Simulation summary

Crystal	Symmetry	Case	Theory	Θ_D (elastic) [K]
GaNiAgSc	P-6m2	-	PET-OMat-S (machine-learned potential)	316.1
VTiGe2Si2	F222	-	r2SCAN	604.2
AgCa2LiP2	P-6m2	-	PBEsol	409.8
Sr2GeO2S2	C2/m	-	r2SCAN	369.5
AlPdSr2	R3m	-	r2SCAN	139.2
ZrSrTeO6	P312	-	PBEsol	391.8
Bi2AuPd	P-3m1	at a pressure of 2 GPa	PBEsol	164.5
AuCu2Li	I-4m2	-	PBEsol	289.6